Simulation summary

## MgNi2In intermetallic [No. 123]
r²SCAN results
formation enthalpy: -0.2 eV atom⁻¹

## Rb2LiLuBr6 (rubidium lithium lutetium bromide) [No. 225]
r2SCAN+rVV10 results
formation enthalpy: -2.0 eV atom⁻¹

## B2Co5GeSc2 [No. 127]
r²SCAN results
formation enthalpy: -0.5 eV atom⁻¹

## YPd6Sb (yttrium palladium antimonide) [No. 123]
r²SCAN results
formation enthalpy: -0.6 eV atom⁻¹

## Cs2CuBrCl3 [I4mm]
r2SCAN+rVV10 results
formation enthalpy: -1.6 eV atom⁻¹

## C14H12CoN4O2 [C2/c]
r2SCAN+rVV10 results
formation enthalpy: -0.1 eV atom⁻¹

## Cu2F3 (copper fluoride) [No. 15]
r²SCAN results
formation enthalpy: -1.5 eV atom⁻¹

## K4(CO3)2·3H2O [No. 15]
r2SCAN+rVV10 results
formation enthalpy: -1.6 eV atom⁻¹

## Br6RbSb [No. 15]
r2SCAN+rVV10 results
formation enthalpy: -0.9 eV atom⁻¹

## Ni4PtCu intermetallic [No. 65]
r²SCAN results
formation enthalpy: 0.0 eV atom⁻¹

## BaSn2 [Fd-3m]
r²SCAN results
formation enthalpy: -0.6 eV atom⁻¹

## C9H10O3 [No. 4]
r2SCAN+rVV10 results
formation enthalpy: -0.3 eV atom⁻¹